pristine (100) surface of TiN, reaction [C2H3O2]* + MoOCl4 → Cl* + [C2H3O2]MoOCl3* at a full inhibitor layer of acetic acid (bound by AcOH → C2H3O2* + ½ H2; 5.6 per nm²), surface cell area 1.78 nm², p = 10 Pa
functional: transition-state theory on r2SCAN+rVV10
remark: not checked against measurements; an unconfirmed saddle; each molecule is taken to wait as the bound ion; with estimated vibrations
log10 of the rate constant of the reverse reaction in s⁻¹ at 400 °C: 0.3

bare cobalt(0001), reaction MoCl5 → MoCl4* + Cl* at a full inhibitor layer of acetylacetone (enol) (bound by Hacac → C5H7O2* + ½ H2; 2.7 per nm²), surface cell area 1.47 nm², p = 10 Pa
functional: transition-state theory on rev-vdW-DF2//r2SCAN+rVV10
remark: not checked against measurements; a product has no bond to the surface, and might desorb; each molecule is taken to wait as the bound ion; from a constrained structure, not a true saddle; the top may be a constrained point on the way into the layer; with estimated vibrations
log10 of the rate constant of the reverse reaction in s⁻¹ at 400 °C: 9.4

bare tungsten(110), reaction Hf(NMe2)4 → C8H23HfN4* + H* (by C-H scission; Hf(NMe2)4 = tetrakis(dimethylamido)hafnium) at a full inhibitor layer of hexamethyldisilazane (bound by SiMe3(NHSiMe3) → Si2C6H18N* + ½ H2; 2.0 per nm²), less one molecule per cell,, surface cell area 1.48 nm², p = 10 Pa
functional: transition-state theory on optB88-vdW//r2SCAN+rVV10
remark: not checked against measurements; other bonds change too; with estimated vibrations
log10 of the rate constant of the reverse reaction in s⁻¹ at 250 °C: 1.9
log10 of the reaction probability at 250 °C: -1.2

amorphous Al2O3 with 7.2 OH per 100 Å² of surface, reaction O-H* + CoCp(CO)2 → O-Co(CO)2* + CpH (CoCp(CO)2 = dicarbonyl(cyclopentadienyl)cobalt), surface cell area 1.11 nm², p = 10 Pa
functional: transition-state theory on HSE06-D3(BJ)//r2SCAN+rVV10
remark: r2SCAN+rVV10 missed its lab check on sticking probabilities; one patch of a glass that a learned potential made; the slab has a lower form
log10 of the rate constant of the reverse reaction in s⁻¹ at 250 °C: 7.8
log10 of the reaction probability at 250 °C: -11.6

bare ruthenium(0001), reaction Hf(MeCp)2Me(OMe) → C14H19HfO* + H* (by C-H scission; Hf(MeCp)2Me(OMe) = methoxo(methyl)bis(methylcyclopentadienyl)hafnium) at a full inhibitor layer of 3-hexyne (bound by hexyne → C6H9* + ½ H2; 3.2 per nm²), surface cell area 1.57 nm², p = 10 Pa
functional: transition-state theory on rev-vdW-DF2//r2SCAN+rVV10
remark: not checked against measurements; a product has no bond to the surface, and might desorb; with estimated vibrations
log10 of the rate constant of the reverse reaction in s⁻¹ at 250 °C: 4.4

amorphous HfO2 with 6.7 OH per 100 Å² of surface, reaction Zr(NMe2)4 → ZrC8H24N4(H)* (in which the surface's O-H bond parts, with what it took from the surface in brackets; Zr(NMe2)4 = tetrakis(dimethylamido)zirconium), surface cell area 1.19 nm², p = 10 Pa
functional: transition-state theory on ωB97M-V//r2SCAN+rVV10
remark: r2SCAN+rVV10 missed its lab check on sticking probabilities; from a constrained structure, not a true saddle; one patch of a glass that a learned potential made; with estimated vibrations
log10 of the rate constant of the reverse reaction in s⁻¹ at 250 °C: 6.8
log10 of the forward turnover frequency in s⁻¹ at 250 °C, neglecting the reverse reaction: 4.1

bare molybdenum(110), reaction [C6H5N]H* + InMe3 → [C6H5N]InMe2* + CH4 (InMe3 = trimethylindium) at a full inhibitor layer of aniline (bound by aniline → C6H6N* + ½ H2; 2.6 per nm²), surface cell area 1.54 nm², p = 10 Pa
functional: transition-state theory on rev-vdW-DF2//r2SCAN+rVV10
remark: not checked against measurements; with estimated vibrations
log10 of the rate constant of the reverse reaction in s⁻¹ at 250 °C: -2.5
log10 of the reaction probability at 250 °C: -12.9

amorphous Si3N4 surface with 4.3 NH2 nm⁻² and 4.3 NH nm⁻², reaction N-H* + Si2Cl6 → N-Si(SiCl3)Cl2* + HCl, surface cell area 1.16 nm², p = 10 Pa
functional: transition-state theory on rev-vdW-DF2//r2SCAN+rVV10
remark: this method missed its lab check on sticking probabilities; its edge-sharing tetrahedra may be unusually reactive; one patch of a glass that a learned potential made; the adsorbed by-product has given its proton to another atom; the slab has a lower form
log10 of the rate constant of the reverse reaction in s⁻¹ at 250 °C: 6.5